r2SCAN meta-GGA run on Al4Ir2RuLa (R-3m), 193Ir Mössbauer spectroscopy finished: isomer shift against Ir metal (Ir) = 0.27 mm/s
r2SCAN meta-GGA run on IrSnCaO6 (P-31c), 193Ir Mössbauer spectroscopy finished: isomer shift against Ir metal (Ir) = 0.90 mm/s